When TiSnS4 (I-4) is calculated with mBEEF, the hole mass (harmonic mean over directions) is 1.239 m_e.
When Cs2KNaOAt2 (Immm) is calculated with SG4 (remark: doubtful), the hole mass (harmonic mean over directions) is 2.364 m_e.
When ordered Ba0.5Sr0.5Sc2S2Se2 (C222) is calculated with MS2, the hole mass (harmonic mean over directions) is 1.649 m_e.
We ran N12 on K2TaSCl5 (I4mm) (remark: doubtful) and found that its hole mass (harmonic mean over directions) is 1.720 m_e.